Compound, Space group, Theory, D(E_F) [per eV per atom]
Ca2NiPd3As4, #115, r2SCAN, 0.45
Co5RuAl6, #65, r2SCAN, 0.21
La3Mn2N5, Immm, r2SCAN, 0.18
Li2ScHfPd2In2, #115, r2SCAN, 0.47
Mg6Rh2Au, #164, r2SCAN, 0.45
SrCaAu, #62, r2SCAN, 0.73
Mn3Ni4Ga, #139, r2SCAN, 0.38
Y2Cu2Sn, Cmmm, r2SCAN, 0.71
V6CrAl, #200, r2SCAN, 0.83
ThRhGa, #189, r2SCAN, 0.59
La6In2O, #225, r2SCAN, 0.77
Ti4Nb2Mo, P-1, r2SCAN, 1.17
Y3AuGe3, C2/m, r2SCAN, 0.30
Ta4Ni2C, #227, r2SCAN, 0.88
ZrCoRhSi2, #119, r2SCAN, 0.37
MnNi4Al3, #166, r2SCAN, 0.55
Mg5Pd3Zn, #193, r2SCAN, 0.38
BaIn2Sn2, #139, r2SCAN, 0.44
Y2Ti2Ge2N, #139, r2SCAN, 0.54
Ca3Ga4, #71, r2SCAN, 0.53
Ba2NiC2, P-3m1, r2SCAN, 0.46
MgCoRuGe, F-43m, r2SCAN, 0.28
MgZr2Ga2, P4/mbm, r2SCAN, 0.32
MgCu3, Pm-3m, r2SCAN, 0.30